Calculated properties

With r2SCAN meta-GGA, we obtain for TaTiSi2 (Cmmm) (+1.6% biaxial strain in the (010) plane) a min. optical phonon freq. at Γ (imag. as negative) of 45.27 cm^-1.
Calculations on GaSbSeTe2 (R3m, rhombohedral) with DFT-LDA yield a min. optical phonon freq. at Γ (imag. as negative) of 34.58 cm^-1.
With PBE+D3(BJ), we obtain for Al2AsSb (R3m) a min. optical phonon freq. at Γ (imag. as negative) of 56.17 cm^-1.
With MACE-MPA-0 (machine-learned potential), we obtain for Cu2O (Pn-3m) (+4.5% uniaxial strain along [110], other dimensions held) a min. optical phonon freq. at Γ (imag. as negative) of 52.91 cm^-1.
With PET-OMat-S (machine-learned potential), we obtain for In3AlP3Bi (Amm2, orthorhombic) (remark: doubtful: it relaxed to a cell whose proportions differ from the given one's by over 8%) a min. optical phonon freq. at Γ (imag. as negative) of -87.40 cm^-1.
Calculations on Sc3BSn (Pm-3m) with PET-OMat-S (machine-learned potential) yield a min. optical phonon freq. at Γ (imag. as negative) of 126.7 cm^-1.
Calculations on La2ZnHfO6 (Fm-3m) with MACE-MPA-0 (machine-learned potential) yield a min. optical phonon freq. at Γ (imag. as negative) of -270.6 cm^-1.
Calculations on delafossite CuInO2 (R-3m) (-0.8% biaxial strain in the (11-20) plane) with PBEsol+D3 yield a min. optical phonon freq. at Γ (imag. as negative) of 112.4 cm^-1.
Calculations on ReO3 (P6322) with MACE-MPA-0 (machine-learned potential) yield a min. optical phonon freq. at Γ (imag. as negative) of 182.6 cm^-1.
With SevenNet-0 (machine-learned potential), we obtain for Ca2TiRuO6 (Fm-3m) a min. optical phonon freq. at Γ (imag. as negative) of -208.9 cm^-1.
With DFT (PBEsol), we obtain for C40 CrSi2 ([0001] axis strained uniaxially by +3%) a min. optical phonon freq. at Γ (imag. as negative) of 202.7 cm^-1.
Calculations on the cadmium zinc telluride CdZn2Te3 (P3m1, trigonal) ([1-100] axis strained uniaxially by +1%) with DFT (PBE) yield a min. optical phonon freq. at Γ (imag. as negative) of 31.01 cm^-1.
Calculations on t-HfO2 (P = 2 GPa) with r2SCAN meta-GGA yield a min. optical phonon freq. at Γ (imag. as negative) of 73.85 cm^-1, an average electronic part of the relative permittivity of 4.738, a zero-frequency electronic refractive index (directional average) of 2.177 and a birefringence (n_e − n_o) of -0.104. When HfO2 (phase not stated) at ambient pressure is measured, the electronic permittivity is 4 (refractive index squared) and the refractive index is 2.08 (at 480 nm).
With PET-MAD-S 1.6+D3(BJ) (machine-learned potential), we obtain for Ga4TeSe2S (R3m, rhombohedral) a min. optical phonon freq. at Γ (imag. as negative) of 19.11 cm^-1.
With DFT-LDA, we obtain for Zn4SSe2Te (P3m1, trigonal) a min. optical phonon freq. at Γ (imag. as negative) of 34.87 cm^-1.
With DFT (PBE), we obtain for α-GeTe (R3m) (-1% biaxial strain in the (0001) plane) a min. optical phonon freq. at Γ (imag. as negative) of 104.1 cm^-1.
With DFT (PBEsol), we obtain for ScGaN2 (P3m1) (on the lattice of ScAlN2) a min. optical phonon freq. at Γ (imag. as negative) of 146.4 cm^-1 and an average electronic part of the relative permittivity of 6.538.
Calculations on cubic BP (uniaxial ε_[111] = +3%, ε_⊥ = 0) with r2SCAN meta-GGA yield a min. optical phonon freq. at Γ (imag. as negative) of 769.0 cm^-1.
With r2SCAN meta-GGA, we obtain for wurtz-stannite Li2CdSnS4 (+2.4% (001) biaxial strain) a min. optical phonon freq. at Γ (imag. as negative) of 44.22 cm^-1, an average electronic part of the relative permittivity of 4.539 and a zero-frequency electronic refractive index (directional average) of 2.130.
Calculations on ordered Sn0.5Ge0.5 (R-3m, rhombohedral) with DFT (PBE) yield a min. optical phonon freq. at Γ (imag. as negative) of 41.68 cm^-1.
With DFT (PBEsol), we obtain for MgGeN2 (P3m1, trigonal) (+1% (0001) biaxial strain) a min. optical phonon freq. at Γ (imag. as negative) of 157.5 cm^-1.
With SevenNet-l3i5 (machine-learned potential), we obtain for Al5Co2MnPtNi (Pm, monoclinic) a min. optical phonon freq. at Γ (imag. as negative) of 81.42 cm^-1.
With PET-OMAD-S (machine-learned potential), we obtain for ordered Hg0.5Zn0.5Te (R3m, rhombohedral) (+1% (0001) biaxial strain) a min. optical phonon freq. at Γ (imag. as negative) of 23.70 cm^-1.
Calculations on MoGeSi (I4mm, tetragonal) with PET-OMat-S (machine-learned potential) yield a min. optical phonon freq. at Γ (imag. as negative) of 186.6 cm^-1.
Calculations on 1T-SnSe2 (P-3m1) with DFT-LDA yield a min. optical phonon freq. at Γ (imag. as negative) of 127.8 cm^-1.
With PET-OMat-S (machine-learned potential), we obtain for NbBSn2 (R3m, rhombohedral) a min. optical phonon freq. at Γ (imag. as negative) of 52.48 cm^-1.
Calculations on BiSbO4 (Cmmm) (+1.6% biaxial strain in the (001) plane) with DFT (PBEsol) yield a min. optical phonon freq. at Γ (imag. as negative) of 91.86 cm^-1, an average electronic part of the relative permittivity of 6.486 and a zero-frequency electronic refractive index (directional average) of 2.547.
Calculations on ordered In0.5Ga0.5Se (P4/mmm, tetragonal) (under biaxial strain of +4.5% in the (001) plane, other dimensions fixed) with DFT (PBEsol) yield a min. optical phonon freq. at Γ (imag. as negative) of -28.17 cm^-1.
With SevenNet-0 (machine-learned potential), we obtain for SnSi5C6 (P3m1, trigonal) a min. optical phonon freq. at Γ (imag. as negative) of 85.64 cm^-1.
Calculations on Gd2SeP (R-3m, rhombohedral) with SevenNet-l3i5 (machine-learned potential) yield a min. optical phonon freq. at Γ (imag. as negative) of 87.00 cm^-1.
Calculations on ordered Sc0.8Al0.2N (I4/mmm, tetragonal) (P = 2.5 GPa) with r2SCAN meta-GGA yield a min. optical phonon freq. at Γ (imag. as negative) of -87.65 cm^-1.
With r²SCAN+SOC, we obtain for HfSnO4 (P-4m2) a min. optical phonon freq. at Γ (imag. as negative) of -34.33 cm^-1.